Calculated properties

Within r2SCAN+rVV10, a Pca2_1 ZrO2 (101) slab in vacuum (8 cation layers) (bulk P ∥ c, 1×2 cell, 3 × [F⁻(ads) on the +P face, substitutional F_O on the −P face] per 74 Å² cell) (remark: not checked against measurements) is found to have a magnitude of the in-plane cation off-centering relative to the anions at the slab center of 0.280 Å.

a freestanding Hf0.5Zr0.5O2 membrane with (100) faces and 6 cation layers, derived from the centrosymmetric Pbcn polymorph (indexed with a = 4.9 Å, b = 5.7 Å, c = 5.2 Å, alternating Hf/Zr layers, coverage of 1 HF per 30 Å² surface cell on each side) was studied in r2SCAN+rVV10 (remark: not checked against measurements), where its magnitude of the in-plane cation off-centering relative to the anions at the slab center equals 0.028 Å and its absolute out-of-plane polar displacement of the cations with respect to the anions at mid-film equals 0.000 Å.